DFT results

* polar orthorhombic ZrO2 (space group Pca2_1) with 6.25% of the cations replaced by Sr and 12.5% by Nb, zero stress, single Zr26Nb4Sr2O64 SQS, single domain, axis 1 ∥ long axis, axis 3 ∥ P (fluorite reference): HSE06 (remark: not checked against measurements) e33 -1.62 C/m², e31 -3.45 C/m², e32 -2.61 C/m², e15 -0.35 C/m², e24 0.88 C/m²
* polar orthorhombic (Pca21) ZrO2 with Sn on 6.25% of the cation sites, (111) film at +2% biaxial strain, one quasi-random Zr30Sn2O64 cell, single domain, axis 1 the long one and 3 along the polarization as counted from fluorite: PBEsol (remark: not checked against measurements) e33 -1.97 C/m², e31 -3.12 C/m², e32 -2.32 C/m², e15 -0.47 C/m², e24 0.70 C/m²